Calculated properties

DFT (PBEsol) gives MgAu$_2$ZnGa [P3m1] a volume of 18 Å^3/atom.
DFT (r2SCAN) predicts that WNi$_2$Pt$_2$ [C2/m] has a volume of 13 Å^3/atom.